DFT results

Calculations on interstitial vanadium in diamond cubic silicon (charge 0, spin 5/2, about Td symmetry, nucleus: Si with 4 Si at 2.35 to 2.40 Å and 1 V at 2.72 Å, 2.72 Å from the atom with the most spin, mean of 6 alike) with PBEsol on HSE06 geometries (remark: the ground state is unsure) yield a Voronoi atomic spin population ρ of 0.100 electrons.